Calculated properties

wurtzite ZnO (space group P63mc), Cu on Zn's site next to a vacancy of O, net spin 0 μB at charge +1 and 1 μB at charge 0 by HISS (remark: a lower electronic state was found; one charge is never the lowest (negative U); one vibration describes it poorly; the carrier changes its orbital on the way; from an extrapolated curve; such barriers missed their lab check, and real ones can be far lower) => classical barrier to electron trapping by the defect in charge state +1, from configuration-coordinate curves 0.60 eV, Marcus electron-capture barrier, q = +1 0.54 eV, E<sub>b</sub> (Marcus), hole capture, q = 0 0.00 eV
molybdenum phosphide (space group P-6m2), interstitial Cl diffusion, kick-out of P by Cl, highest saddle point for 3D diffusion, Cl coordinated by 3 P and 4 Mo, host P atoms displaced from their lattice sites by r²SCAN => Cl Bader charge -0.78 e, Bader atomic volume of chlorine 13.1 Å^3
clean (010) surface of β-Ga<sub>2</sub>O<sub>3</sub>, Si atom (in H8NSi3; bonded to 3 H and N; Si-N 1.78 Å) of reacted trisilylamine (split into H8NSi3 (on Ga and O) and H (on Ga)), adsorption density 0.73 nm⁻² by r²SCAN ΔSCF on r²SCAN+rVV10 geometries (remark: its lab check passed, but had no case like this; the surface is metastable, as it has a lower form; other products may be lower) => binding energy E<sub>b</sub> of the silicon 2p3/2 level with respect to the vacuum level of the surface without adsorbates (calibrated to one measured line) 107.93 eV
diamond(001) (2×1), H-covered apart from the site, reaction SiH2(g) → SiH2* (addition to dangling bonds; one Si atom bonds to the bare site) at a bare C atom, with an H-terminated C neighbour, 1.01 nm² supercell by ωB97M-V//r²SCAN+rVV10 with a CCSD(T) cluster correction (remark: not checked against measurements; a structure isn't fully relaxed) => E(product) − E(separated reactants) -2.95 eV
rhodium aluminide (space group Pm-3m), vacancy-mediated Os diffusion, Os substituting for Al together with an Al vacancy as the initial state, whose lowest-energy solute-vacancy complex places Os on an Rh site by RPBE on r²SCAN geometries (remark: not checked against measurements; an upper bound; activation energies built on it missed their lab check) => barrier to long-range 3D migration 2.30 eV, highest transition-state energy among the impurity hops, referenced to the ground-state impurity–vacancy complex 2.05 eV
cobalt monosilicide (space group P2<sub>1</sub>3), interstitial P diffusion, stable configuration: substitutional P on the Si sublattice plus the ejected Si atom by PBEsol + harmonic transition-state theory on rescaled r²SCAN geometries and vibrations (remark: not checked against measurements; the barrier for three-dimensional diffusion is at rougher settings; one hop wasn't confirmed by a DFT saddle, so a barrier may be higher; most of the impurity would be trapped at vacancies, so a measured diffusivity would be lower; reaching this path from the most stable site may cost more) => log10 of the diffusion coefficient in m²/s at 100 °C -17.6, log10 of the diffusion coefficient in m²/s at 400 °C -12.8, log10 of the diffusion coefficient in m²/s at 800 °C -10.6, activation energy for diffusion from the Arrhenius slope at 400 °C 0.79 eV, common logarithm of the diffusion frequency factor D₀ in m²/s at 400 °C -6.9
amorphous ZrO<sub>2</sub> on an amorphous Al<sub>2</sub>O<sub>3</sub> substrate, Zr atom (bonded to 6 O at 1.94 to 2.64 Å; 2.1 Å from the defect's centre; 4.6 Å into the amorphous ZrO2 from the interface) at an O vacancy (charge +1; spin moment 1 μB; 5.7 Å into the amorphous ZrO2 from the interface) in a stack by PBEsol ΔSCF on HSE06 geometries (remark: atoms' shifts narrowly missed their lab check; one small model of the interface; includes a move of the unpaired electrons, which photoemission may not show) => core-hole relaxation contribution to the Zr 3d chemical shift vs. the defect-free a-ZrO<sub>2</sub> interior average -0.28 eV
amorphous Al<sub>2</sub>O<sub>3</sub> on an amorphous InGaZnO<sub>4</sub> substrate, Al atom (bonded to 4 O at 1.77 to 1.96 Å and 1 F at 1.78 Å; bonded to the added F; 3.3 Å into the amorphous Al2O3 from the other interface) at an O vacancy with added 2 F (charge 0; 5.6 Å into the amorphous Al2O3 from the interface) in a stack by HSE06 ΔSCF (remark: atoms' shifts narrowly missed their lab check; one small model of the interface; the frozen core made Al's shifts 12% off in test molecules) => Al 2p core-level shift with respect to the mean binding energy in the interior of a-Al<sub>2</sub>O<sub>3</sub> without the defect 0.64 eV
bare amorphous HfO<sub>2</sub> plus 15.1 HF/nm², recoil ejection of HfF3 from the surface, E<sub>recoil</sub> = 14.88 eV applied to HfF<sub>3</sub> as a whole along the outward surface normal, 3 Hf-F surface bonds, Hf 1.54 Å below the topmost atom, 1.19 nm² cell, 0 K, single trajectory, desorbing fragment = kicked atoms and any ligands dragged along, minus those lost by r²SCAN molecular dynamics (remark: may be off, as the trajectory didn't conserve energy well; a learned potential made the glass) => perpendicular kinetic energy of the ejecting fragment, t = 14.8 fs 13.57 eV, perpendicular kinetic energy of the ejecting fragment, t = 31.3 fs 11.44 eV, perpendicular kinetic energy of the ejecting fragment, t = 47.8 fs 9.53 eV, perpendicular kinetic energy of the ejecting fragment, t = 67.3 fs 7.49 eV, perpendicular kinetic energy of the ejecting fragment, t = 88.3 fs 5.94 eV, perpendicular kinetic energy of the ejecting fragment, t = 110.8 fs 6.81 eV
amorphous In-Ga-Zn oxide (In:Ga:Zn = 2:3:1), O atom (bonded to 1 In and 2 Ga; 2.79 Å from the defect) at an O vacancy with one H 2.1 Å away (charge -1; as H on metal; the missing O was bonded to 1 In and 2 Ga; the metals nearest to the vacant site are Ga at 1.6 Å, Ga at 1.6 Å, In at 2.3 Å, Ga at 3.5 Å and Ga at 3.8 Å) by r²SCAN (remark: not checked against measurements; a learned potential made the glass; metals trap two of the electrons, and in HSE06 such forms are almost never as stable as charge +1; without the cell's charged background, about 0.2 eV higher per unit of positive charge; with the core hole its sign may differ) => O 1s XPS binding energy shift (initial-state approximation) referenced to the mean of all O sites in the defect-free film -0.39 eV, initial-state O 1s core-level binding energy shift relative to the same atom in the defect-free structure -0.17 eV
tungsten carbide (space group P-6m2), interstitial Ar diffusion, stable configuration: substitutional Ar on the C sublattice plus the ejected C atom by r²SCAN+rVV10 on rescaled r²SCAN geometries (remark: not checked against measurements; the small cell strains the interstitial, raising its energy; the small cell strains the saddle, raising its energy) => migration energy for three-dimensional diffusion excluding zero-point energy 2.98 eV, ZPE-corrected 3D migration barrier (ZPE from r2SCAN) 2.97 eV
HNMe2 adsorbed on zinc-blende ZnS(110), with one H2S for each top Zn, a third of them split into SH and H, coverage 0.82 per nm², reacted: C2H8N (with H from the surface, unbound) by rev-vdW-DF2//r²SCAN+rVV10 (remark: not checked against measurements; the surface is metastable, as it has a lower form; other products may be lower) => reactive adsorption energy from the gas (negative if exothermic) -1.15 eV
monoclinic P21/c HfO<sub>2</sub> co-doped with La (6.25%) and V (6.25%) on the cation sublattice, stress-free, Hf<sub>28</sub>La<sub>2</sub>V<sub>2</sub>O<sub>64</sub> SQS supercell, one configuration by HSE06 on r²SCAN+rVV10 geometries (remark: not checked against measurements) => theoretical band gap (counting any defect levels) 3.34 eV
α-phase Al<sub>2</sub>O<sub>3</sub>(0001) surface after hydroxylation, with an areal density of bridging OH of 15.3 nm⁻², reaction CoCp(CO)2 → Co(C5H5)(CO)* + CO (neutral ligand's displacement), slab model with a 1.37 nm² lateral cell by transition-state theory on HSE06-D3(BJ)//r²SCAN+rVV10 (remark: not checked against measurements; a spin crossing wasn't calculated; a structure isn't fully relaxed; its electronic state is in doubt) => log10(k/s⁻¹) from the adsorbed state at 300 °C 1.4, log10(k/s⁻¹) from the adsorbed state at 400 °C 3.3
Int-2 in the acidic hydrolytic breaking of the silicon–nitrogen bond of Si(NH<sub>2</sub>)<sub>3</sub>–NH<sub>2</sub> (cluster model for silicon nitride) with aqueous H<sub>3</sub>O⁺, 1 further explicit water, etchant at 1 mol/L, associative path; at this point: adduct by B3LYP-D4/C-PCM => length of the Si–N bond to the leaving group 1.981 angstrom, new-bond length d(Si–O) 1.676 angstrom, angle between the newly bound group and the leaving group at the reaction center 92 °
InGaZnO4 (R3m) with P on 11.1% of the Zn sites (1.4×10²¹ cm⁻³), crystal with Ga and Zn in separate layers, periodic array of neutral dopants, at the undoped r2SCAN lattice, site symmetry m, no spin-orbit coupling by r²SCAN (remark: not checked against measurements; the host is distorted throughout the cell; another form is close in energy, and other methods may prefer it) => Fermi level relative to the conduction band minimum of the undoped host at the same electron concentration with a jellium background 1.344 eV
(V_As + H) near the interface of cation-terminated In<sub>0.5</sub>Ga<sub>0.5</sub>As(001) with overlying Al<sub>2</sub>O<sub>3</sub>, In<sub>0.5</sub>Ga<sub>0.5</sub>As side, 2.0 Å from interface 1, i.e. the upper (001) face of In<sub>0.5</sub>Ga<sub>0.5</sub>As with cation termination meeting Al<sub>2</sub>O<sub>3</sub> by HSE06 (remark: one site in one model; one charge is only metastable; the passivant doesn't stay bonded at the defect; includes a wider rearrangement of the stack; this method missed its lab check) => thermodynamic charge transition level ε(0/-1) referenced to the In<sub>0.5</sub>Ga<sub>0.5</sub>As valence band maximum 1.85 eV, thermodynamic charge transition level ε(0/-2) referenced to the In<sub>0.5</sub>Ga<sub>0.5</sub>As valence band maximum 1.26 eV, thermodynamic charge transition level ε(-1/-2) referenced to the In<sub>0.5</sub>Ga<sub>0.5</sub>As valence band maximum 0.66 eV
amorphous Ga-Zn-O with Ga:Zn = 1:2, O atom (bonded to 4 Zn; 2.99 Å from the defect) at an O vacancy holding one H (charge -1; as H on metal; the missing O was bonded to 1 Ga and 3 Zn; nearest metals Zn at 1.7 Å, Ga at 1.9 Å, Zn at 1.9 Å, Zn at 2.0 Å and Zn at 3.5 Å) by r²SCAN (remark: not checked against measurements; a learned potential made the glass; it may ionize in a larger cell; metals trap two of the electrons, and in HSE06 such forms are almost never as stable as charge +1; without the cell's charged background, about 0.2 eV higher per unit of positive charge; with the core hole its sign may differ) => O 1s XPS binding energy shift (initial-state approximation) referenced to the mean of all O sites in the defect-free film -0.63 eV, initial-state O 1s core-level binding energy shift relative to the same atom in the defect-free structure -0.28 eV
rutile SnO2 (space group P42/mnm), Sb on Sn's site next to Zn on Sn's site, charge 0, spin 1/2, about Cs symmetry by DD-PBE0 on HSE06 geometries => net spin magnetization summed over all O sites 1.02 electrons, net spin magnetization summed over all Sb sites 0.00 electrons, net spin magnetization summed over all Sn sites -0.01 electrons, net spin magnetization summed over all Zn sites 0.00 electrons
magnesia, Li<sub>Mg</sub>-H<sub>i</sub> associate, charge 0, atom: Li with 1 H at 1.74 Å and 5 O at 1.85 to 2.31 Å, part of the defect by r²SCAN ΔSCF (remark: such values missed their lab check, which had only other elements) => Li 1s core-level shift with respect to Li_Mg in the -1 charge state 0.56 eV, initial-state Li 1s binding-energy shift with respect to the Li_Mg defect with charge -1 0.75 eV, final-state component of the Li 1s CLS (vs. Li_Mg with q = -1) -0.19 eV
reaction HCOOH* → HCO* + OH* on Ru(10-15) precovered with 1.2 dmpd per nm², 1.69 nm² cell, dmpd: 2,4-dimethylpentadienyl by r²SCAN+rVV10//rev-vdW-DF2 (remark: the same calculation in rev-vdW-DF2 missed its lab check on clean surfaces' barriers; any barrier to entering the layer is left out) => saddle-point energy with respect to the gaseous reactant -0.97 eV
Hf(N(CH<sub>3</sub>)<sub>2</sub>)4·N<sub>2</sub>H<sub>4</sub> reactant complex preceding gas-phase protolysis to Hf(N(CH<sub>3</sub>)<sub>2</sub>)3(NH<sub>2</sub>NH) + HN(CH<sub>3</sub>)<sub>2</sub>, singlet spin state by ωB97X-D3(BJ) => entropy relative to the separated reactants at 298 K and 1 bar -175.1 J/(mol K), Hirshfeld partial charge summed over the first reactant's atoms -0.17 e
silicon (space group Fd-3m), interstitial Ga at the 30° Shockley partial, Burgers vector 1/6⟨112⟩, line along ⟨110⟩, glide plane (111), core structure: glide set, with its core atoms paired along the line, one defect per 15.4 Å of line by r²SCAN (remark: this method missed its lab check) => binding energy to the dislocation (positive = attractive) at a Fermi level 0.14 eV above the VBM 1.44 eV, binding energy to the dislocation (positive = attractive) at a Fermi level 0.73 eV above the VBM 1.55 eV
zirconium orthosilicate (space group I4<sub>1</sub>/amd), Be<sub>Zr</sub> defect by r²SCAN with HSE06 band edges + a polaron self-interaction correction => zero-phonon line energy E<sub>ZPL</sub> for capture of an electron by the defect with charge -1 4.54 eV, relaxation energy E<sub>rel</sub> (electron capture, initial charge -1) 1.26 eV, average phonon energy for electron capture in charge state -1 81 meV, Huang–Rhys factor S (lower bound, electron capture, q = -1) 15.5, classical energy barrier to non-radiative electron capture by the defect in charge state -1 2.14 eV, photoluminescence linewidth at 300 K for recombination of a conduction-band electron with the defect in charge state -1 0.79 eV